Ag<sub>2</sub>ZnBr<sub>2</sub>I<sub>2</sub> (P1) by GGA-PBEsol -> bulk modulus 17 GPa
TiMn2Pt (P4/mmm), spins parallel by GGA-PBEsol -> volume 13.2 Å³/atom
La-Zn-Ga compound LaZnGa (Ima2) by HISS+SOC (remark: doubtful: it includes the strain energy of another functional's geometry) -> energy relative to the Imm2 structure 9.00 meV/atom
Ni4Rh5Cu (P4/mmm), on the lattice of Ni4Pt5Cu by HSE (remark: doubtful: a missing or small moment may come from starting with too little spin, or none) -> density of states within about 0.2 eV of the Fermi level 0.911 states/eV per atom
BaAg<sub>2</sub>TiTeS<sub>2</sub>Se (P1) by MS1 -> calculated smallest direct gap 1.518 eV
potassium iron selenide K<sub>2</sub>FeSe<sub>2</sub> (Ibam) by GGA-PBEsol -> bulk modulus 25 GPa
CGe<sub>14</sub>Si (P3m1) by PET-OMat-S (machine-learned potential) -> elastic constant C44 38.38 GPa, Poisson's ratio (Hill average) 0.218, Vickers hardness (empirical estimate) 6.479 GPa, longitudinal speed of sound in a polycrystal 4.904 km/s, transverse speed of sound in a polycrystal 2.946 km/s, elastic Debye temperature 345.2 K
Fe-Pt-Ag compound FePt<sub>6</sub>Ag (P4/mmm) by MACE-MPA-0 (machine-learned potential) -> energy of formation -0.10 eV/atom
Mn2FeSi (F-43m) by WC (remark: doubtful) -> volume 10.6 Å³/atom
Mg-Ni-Ga compound MgNiGa (I4mm) by HSE -> density of states within about 0.2 eV of the Fermi level 0.266 states/eV per atom, mean Fermi velocity 8.305 10⁵ m/s
CClN (Pmmn) by rev-vdW-DF2 (remark: doubtful) -> hole mass (harmonic mean over directions) 4.288 m_e
Sr-In compound SrIn (R-3m), initial structure: R-3m by r²SCAN -> lattice constant a 5.101 Å, lattice constant c 19.45 Å, density 4.602 g/cm³, mean distance to the nearest neighbour 3.195 Å, shortest distance from In to another atom 3.106 Å
W4IrPt3 (Fmm2) by r²SCAN -> energy of formation -0.26 eV/atom
Cd-Ta-Ni compound CdTaNi<sub>2</sub> (P4/mmm) by HSEsol -> lowest optical phonon at the zone centre (negative if imaginary) 91.03 cm⁻¹
lutetium indium bismuth telluride LuIn<sub>2</sub>BiTe<sub>4</sub> (P2/m) by vdW-DF-cx -> volume 33.0 Å³/atom
vanadium boride VB<sub>4</sub> (Immm) by GGA-PBEsol -> bulk modulus 268 GPa